amorphous oxide of In and Zn in the atomic ratio 1:2, O atom (bonded to 2 In and 2 Zn; to 1 In and 3 Zn without the defect; 2.27 Å from the defect) at an O vacancy (charge +2; the missing O was bonded to 4 In; nearest metals In at 2.1 Å, In at 2.2 Å, In at 2.4 Å, In at 2.8 Å and Zn at 3.0 Å)
functional: HSE06 on r2SCAN geometries
remark: such values missed their lab check; a learned potential made the glass; includes a lasting rearrangement of the glass
NQCC C_Q for ¹⁷O: 3.23 MHz

a-InGaZnO4 cooled at a rate of 3 × 10¹² K/s, O atom (bonded to 1 In, 1 Ga and 1 Zn; 3.79 Å from the defect) at an O vacancy holding two H (charge +2; as one H on metal and a hydroxyl; the missing O was bonded to 1 In, 1 Ga and 1 Zn; nearest metals In at 2.0 Å, Ga at 2.0 Å, Zn at 2.5 Å, Zn at 2.9 Å and Ga at 2.9 Å)
functional: HSE06 on r2SCAN geometries
remark: such values missed their lab check; a learned potential made the glass
NQCC C_Q for ¹⁷O: 3.42 MHz